Cl6 K2 Th1 [P-62m] | DFT (PBEsol) | formation energy: -2.2 eV/atom
ordered Ge0.75Si0.25O2 [P2_1/c] | DFT (r2SCAN) | formation energy: -2.1 eV/atom
Cs2 S4 Sn1 Zn1 [C2/c] | r2SCAN+rVV10 | formation energy: -1.1 eV/atom
Li4AgAuSb2 [P-4m2] | DFT (r2SCAN) | formation energy: -0.5 eV/atom
Co3 Mn3 Sb4 Te2 [P-3m1] | DFT (r2SCAN) | formation energy: -0.2 eV/atom
AcAlO3 [Pm-3m] | hybrid DFT (HSE06) | formation energy: -3.4 eV/atom
AgGa3 [Pmm2] | r2SCAN+rVV10 | formation energy: 0.1 eV/atom
NdNi2Sb2 [I4/mmm] | DFT (r2SCAN) | formation energy: -0.6 eV/atom
Ga1 Ge2 Sn2 [I-4] | r2SCAN+rVV10 | formation energy: 0.1 eV/atom
O6 Sn2 Ti1 [P4_2/mnm] | hybrid DFT (HSE06) | formation energy: -2.2 eV/atom
Co4 Cu13 Mg3 O26 Pt3 Rh3 [R3] | r2SCAN+U | formation energy: -1.1 eV/atom
Li2In2AlGe2As [Cc] | DFT (r2SCAN) | formation energy: -0.4 eV/atom